compound, symmetry, system, functional, result
gallium nitride, P6₃mc, "struck N lattice atom, wurtzite, coordinated by 4 Ga, 192-atom supercell at 0 K, recoil direction about 3° from [112̄0] and 38° from the direction to a bonded neighbor, impact parameter 0.2 Å with the N atom 3.2 Å ahead, single trajectory at a recoil energy of 15.7 eV", r2SCAN molecular dynamics, PKA displacement magnitude Δr(t = 293.84 fs) 2.35 angstrom
aluminum arsenide, F4̄3m, "struck Al lattice atom, E_PKA = 29.7 eV, one run, T = 0 K, 144 atoms, CN = 4 (As), initial velocity along [-1 0.15 0.55], 46° off the PKA→bonded neighbor vector, impact parameter b = 1.1 Å to As 4.6 Å ahead", r2SCAN molecular dynamics, PKA displacement magnitude Δr(t = 3.88 fs) 0.56 angstrom; PKA displacement magnitude Δr(t = 5.47 fs) 0.79 angstrom; PKA displacement magnitude Δr(t = 7.1 fs) 1.01 angstrom; PKA displacement magnitude Δr(t = 11.33 fs) 1.57 angstrom; PKA displacement magnitude Δr(t = 16.56 fs) 2.23 angstrom; PKA displacement magnitude Δr(t = 24.2 fs) 3.09 angstrom
antimony telluride, -, "struck Te lattice atom, quintuple-layer tetradymite, 3 bonded Sb, 140 atoms at 0 K with the r2SCAN+rVV10 lattice, PKA direction roughly 3° from [0001], 53° from pointing at a bonded neighbour, its line passing 2.3 Å from the Te atom 3.8 Å ahead, a single 11.9 eV recoil event", r2SCAN molecular dynamics, PKA displacement magnitude Δr(t = 79.61 fs) 2.66 angstrom; PKA displacement magnitude Δr(t = 116.38 fs) 3.27 angstrom; PKA displacement magnitude Δr(t = 176.38 fs) 3.35 angstrom; PKA displacement magnitude Δr(t = 266.38 fs) 2.80 angstrom; PKA displacement magnitude Δr(t = 393.88 fs) 1.40 angstrom; PKA displacement magnitude Δr(t = 591.6 fs) 0.95 angstrom
tungsten diselenide, -, "struck Se lattice atom, 2H phase, W coordination 3, 150 atoms, 0 K, r2SCAN+rVV10 a and c, Miller-Bravais recoil direction [-1 0.04 0.96 0.42], 4° from the nearest bond, impact parameter 0.2 Å relative to the W atom 2.5 Å ahead, one trajectory, recoil energy 35.7 eV", r2SCAN molecular dynamics, PKA displacement magnitude Δr(t = 6.09 fs) 0.56 angstrom; PKA displacement magnitude Δr(t = 8.71 fs) 0.78 angstrom; PKA displacement magnitude Δr(t = 13.78 fs) 1.08 angstrom; PKA displacement magnitude Δr(t = 20.2 fs) 1.09 angstrom; PKA displacement magnitude Δr(t = 27.22 fs) 0.85 angstrom; PKA displacement magnitude Δr(t = 42.18 fs) 0.32 angstrom
GaSb, F-43m, "recoiling Ga atom, bonded to 4 Sb, 144-atom cell at 0 K, kicked about 3° off [110], 38° from pointing at a bonded neighbour, on a line that passes 0.2 Å from the Ga atom 4.3 Å ahead, one trajectory after a recoil of 8.29 eV", r2SCAN molecular dynamics, PKA displacement magnitude Δr(t = 653.85 fs) 5.44 angstrom; PKA displacement magnitude Δr(t = 976.35 fs) 4.98 angstrom
molybdenum disulfide, -, "struck S lattice atom, 2H stacking, 3 Mo nearest neighbours, 0 K, 150-atom cell with r2SCAN+rVV10 lattice parameters, initial velocity roughly 3° from [0001], at 47° to a bond, line of flight passing 0.2 Å from the S atom 3.1 Å ahead, individual trajectory for a 32.6 eV recoil", r2SCAN molecular dynamics, PKA displacement magnitude Δr(t = 444.5 fs) 2.13 angstrom; PKA displacement magnitude Δr(t = 663.16 fs) 2.83 angstrom
gallium phosphide, F4̄3m, "struck P lattice atom, 14.3 eV PKA bonded to 4 Ga, 144-atom supercell, 0 K, recoil along [0.75 0.4 1], 54° from the direction to a bonded neighbor, impact parameter 1.3 Å relative to the P atom 3.6 Å ahead, single trajectory", r2SCAN molecular dynamics, PKA displacement magnitude Δr(t = 3.59 fs) 0.34 angstrom; PKA displacement magnitude Δr(t = 6.04 fs) 0.56 angstrom; PKA displacement magnitude Δr(t = 8.59 fs) 0.78 angstrom; PKA displacement magnitude Δr(t = 12.6 fs) 1.12 angstrom; PKA displacement magnitude Δr(t = 18.29 fs) 1.56 angstrom; PKA displacement magnitude Δr(t = 26.01 fs) 2.10 angstrom
HfO2, -, "recoiling O atom, monoclinic baddeleyite structure, axes a < b < c, β = 99°, bonded to 4 Hf, 192-atom cell at 0 K, kicked along [-0.2 -0.29 -1], 33° from pointing at a bonded neighbour, on a line that passes 0.9 Å from the O atom 2.5 Å ahead, one trajectory after a recoil of 42.8 eV", r2SCAN molecular dynamics, PKA displacement magnitude Δr(t = 27.77 fs) 3.35 angstrom; PKA displacement magnitude Δr(t = 42.01 fs) 3.72 angstrom; PKA displacement magnitude Δr(t = 63.7 fs) 3.98 angstrom; PKA displacement magnitude Δr(t = 93.75 fs) 4.00 angstrom; PKA displacement magnitude Δr(t = 139.35 fs) 2.59 angstrom; PKA displacement magnitude Δr(t = 209.13 fs) 2.82 angstrom